Computed values

## alpha-alumina in R-3c, K_Al defect
r2SCAN results
net atomic charge of K from Bader analysis, defect charge state -2: 0.74 e